monoclinic FeSb₃O₆ (#9) was studied in r2SCAN+U+rVV10, where its volume per atom equals 15.4 Å3/atom.
Within r2SCAN, orthorhombic MgGa₂GeN₄ (#36) is found to have a net magnetization of 0.00 μB per atom.
Within r2SCAN+rVV10, monoclinic Mg₅CBi₂ (#12) is found to have a volume per atom of 23.9 Å3/atom.
monoclinic Ag₂Cu(SO₄)F₂ (#8) (start: HSE06) was studied in G₀W₀@HSE06, where its G₀W₀(HSE06) fundamental gap equals 5.43 eV, its smallest direct QP gap between same-spin bands from one-shot GW on HSE06 equals 5.43 eV, its energy separation between spin-up and spin-down conduction band minima from one-shot GW on HSE06 equals 0.21 eV and its splitting between majority- and minority-spin valence band edges in HSE06-based G0W0 equals 0.00 eV.
Within r2SCAN, cubic Sc₄MgMn (#216) is found to have a ΔHf of 0.02 eV per atom.
Within r2SCAN+U+rVV10, triclinic TiAsO₃ (#2) (remark: the magnetic order is undecided) is found to have a max. atomic moment of 0.67 μB, a saturation magnetization of 0.17 T and an E(lowest non-FM order) − E(FM) of 0.0 meV per magnetic atom.
A (2 0 1)-oriented surface of orthorhombic ordered Ba₀.₅Ca₀.₅AuAs (#58) was studied in r2SCAN+rVV10, where its E_surf equals 0.76 J m⁻².
tetragonal Ca₂CuNiN₂ (#136) was studied in r2SCAN, where its max. atomic moment equals 0.64 μB, its saturation magnetization equals 0.13 T, its abs(P(EF)) equals 100 % and its E(lowest non-FM order) − E(FM) equals 14 meV per magnetic atom.